First-principles data

When As on Si's site at the 90° Shockley partial in cubic Si [Fd-3m, cubic] (Burgers vector 1/6⟨112⟩, line along ⟨110⟩, glide plane (111), core structure: glide set, with the double-period reconstruction, one defect per 15.4 Å of line) is calculated with HSE06 on r²SCAN geometries (remark: the same calculation in r2SCAN missed its lab check), the dislocation binding energy for a Fermi level 0.09 eV above the valence band maximum, positive if attractive is 0.15 eV and the dislocation binding energy for a Fermi level 0.97 eV above the valence band maximum, positive if attractive is 0.15 eV.

We ran r2SCAN meta-GGA on Fe on Ga's site at the Ga core of the 30° Shockley partial in GaAs [F-43m] (Burgers vector 1/6⟨112⟩, line along ⟨110⟩, glide plane (111), core structure: glide set, with its core atoms paired along the line, one defect per 16.0 Å of line) (remark: this method missed its lab check in Si; includes the potential of a charged line, which depends on the cell) and found that its defect–dislocation binding energy at midgap E<sub>F</sub>, q = +1 at the core and q = -1 in the bulk, positive for attraction is 0.09 eV and its segregation energy to the dislocation for charge state -1, sign chosen so that positive means attraction is 0.13 eV.

We ran RPBE on PBEsol geometries on Ag on Mo's site at the ⟨100⟩ edge dislocation in cubic Mo [Im-3m, cubic] (Burgers vector b = ⟨100⟩, ξ = ⟨011⟩, glide on (011), linear defect density of 1 per 8.9 Å) (remark: the same calculation in r2SCAN missed its lab check in other metals) and found that its binding energy to the dislocation (positive = attractive) is 1.34 eV.

When Ti on Si's site at the Si core of the basal 90° Shockley partial in hexagonal SiC [P6<sub>3</sub>mc, hexagonal] (4H polytype, Burgers vector 1/3⟨1-100⟩, line along ⟨11-20⟩, glide plane (0001), core structure: glide set, with the double-period reconstruction, one defect per 12.3 Å of line) is calculated with r2SCAN meta-GGA (remark: this method missed its lab check in Si), the dislocation binding energy for a Fermi level 0.48 eV above the valence band maximum, positive if attractive is 0.94 eV and the dislocation binding energy for a Fermi level 2.4 eV above the valence band maximum, positive if attractive is 1.12 eV.